DFT results

Q: What does HSE06 hybrid DFT give for hexagonal Y-Ni-Au-In compound Y3Ni2AuIn3 (10-10) (P-62m, #189) (film thickness 6.5 Å) (remark: doubtful: it includes the strain energy of another functional's geometry)?
A: The specific surface energy is 1.38 J/m².

Q: What does DFT-LDA give for hexagonal Mg-Ga compound Mg2Ga (10-10) (P-62m, #189) (film thickness 20.1 Å) (remark: doubtful: it includes the strain energy of another functional's geometry)?
A: The specific surface energy is 0.87 J/m².

Q: What does r2SCAN-L give for the (001) surface of YScGa (Pnma) (8.2 Å film) (remark: doubtful: it includes the strain energy of another functional's geometry)?
A: The specific surface energy is 1.14 J/m².

Task: estimate the MACE-MPA-0 (machine-learned potential) result for the (110) surface of CuAl5 (Pmmm) (6.7 Å film).
Answer: specific surface energy 0.73 J/m²

Task: estimate the HSE06 hybrid DFT result for orthorhombic Ba-Ir-In compound BaIr2In5 (100) (Immm, #71) (film thickness 10.9 Å) (remark: doubtful: it includes the strain energy of another functional's geometry).
Answer: specific surface energy 0.92 J/m²

Q: What does DFT-LDA give for a (010) slab of orthorhombic sodium nickel oxide (NaNiO2) (Pmmn, #59) (film thickness 11.3 Å) (remark: doubtful: it includes the strain energy of another functional's geometry)?
A: The specific surface energy is 0.42 J/m².

Task: estimate the HSE06 hybrid DFT result for a (111) slab of cubic hafnium silicide (Hf3Si) (Pm-3m, #221) (film thickness 4.9 Å) (remark: doubtful: it includes the strain energy of another functional's geometry).
Answer: specific surface energy 1.80 J/m²

Q: What does DFT-LDA give for the (11-20) surface of Rb2KAs (P63/mmc) (14.6 Å film) (remark: doubtful: it includes the strain energy of another functional's geometry)?
A: The specific surface energy is 0.31 J/m².

Task: estimate the optB88-vdW result for tetragonal Ti-Ru-Rh compound Ti5Ru4Rh (110) (P4/mmm, #123) (film thickness 4.3 Å) (remark: doubtful: it includes the strain energy of another functional's geometry).
Answer: specific surface energy 2.45 J/m²

Task: estimate the HISS result for trigonal Na2Ta2SeS3 (11-20) (P3m1, #156) (film thickness 5.1 Å) (remark: doubtful: it includes the strain energy of another functional's geometry).
Answer: specific surface energy 1.12 J/m²

Task: estimate the HSE06 hybrid DFT result for trigonal Rh-Co-Ni-Al compound RhCoNiAl3 (11-20) (P3m1, #156) (film thickness 8.2 Å) (remark: doubtful: it includes the strain energy of another functional's geometry).
Answer: specific surface energy 1.97 J/m²

Q: What does EAM (force field) give for hexagonal close-packed Ni (11-20) (film thickness 7.3 Å)?
A: The specific surface energy is 2.03 J/m².
When Ni (Fm-3m) is measured, the mean surface energy is 1.9 J/m².

Q: What does PET-MAD-S 1.6 (machine-learned potential) give for a (11-20) slab of trigonal hafnium vanadium indium carbide (HfV3In2C2) (P3m1, #156) (film thickness 7.6 Å)?
A: The specific surface energy is 2.20 J/m².

Task: estimate the WC result for orthorhombic Nb-W-Mo compound Nb3WMo2 (001) (Imma, #74) (film thickness 20.3 Å) (remark: doubtful: it includes the strain energy of another functional's geometry).
Answer: specific surface energy 3.02 J/m²

Task: estimate the MACE-MPA-0+D3(BJ) (machine-learned potential) result for a (010) slab of orthorhombic potassium lithium oxide (KLiO) (Cmce, #64) (film thickness 9.5 Å).
Answer: specific surface energy 1.13 J/m²

Q: What does r2SCAN+D3(BJ)-ATM give for tetragonal Ta-Rh compound Ta5Rh (110) (P4/mmm, #123) (film thickness 9.2 Å)?
A: The specific surface energy is 2.89 J/m².